Calculated properties

When TaNb4Mo in #65 (-1% uniaxial strain parallel to [100]) is calculated with PET-OMAD-S (machine-learned potential) (remark: without LO-TO splitting), the maximum zone-center phonon frequency (no LO-TO splitting) is 225 cm^-1.